Calculated properties

* the sublimation Bi2(Et)4(s) → Bi2(Et)4(g), molecular crystal, space group P21/c, 2 formula units per primitive cell: rev-vdW-DF2 (remark: this method missed its lab check on differences between like compounds) ZPE(gas) − ZPE(crystal) -2.9 kJ/mol
* sublimation Er2(OtBu)2(C5H5)4(s) → Er2(OtBu)2(C5H5)4(g), molecular crystal, space group P21/c, Z = 2 in the primitive cell: rev-vdW-DF2 (remark: this method missed its lab check on differences between like compounds) ZPE(gas) − ZPE(crystal) -2.2 kJ/mol
* solid Re(C10H15)(CO)3 (C10H15 has SMILES CC1=C(C)CC(C)=C(C)[CH-]1), molecular solid, space group: P21/c, formula units per primitive cell: 4, packing: hypothetical, from the Mn analog: rev-vdW-DF2 (remark: this method missed its lab check on differences between like compounds) ZPE(gas) − ZPE(crystal) -2.8 kJ/mol
* sublimation Ga2(C5H4N)2(Me)4(s) → Ga2(C5H4N)2(Me)4(g) (C5H4N has SMILES [c-]1ccccn1), ordered representation of a disordered molecular crystal, in space group C2/c, primitive cell containing 4 formula units: rev-vdW-DF2 (remark: this method missed its lab check on differences between like compounds) ZPE(gas) − ZPE(crystal) -2.8 kJ/mol
* sublimation 1/2 Nb2(OiPr)8(OMe)2(s) → NbC13H31O5(g), hypothetical molecular crystal built by substitution in the Ta analogue's structure, P-1, 1 f.u. in the primitive cell: rev-vdW-DF2 (remark: this method missed its lab check on differences between like compounds) ZPE(gas) − ZPE(crystal) -4.8 kJ/mol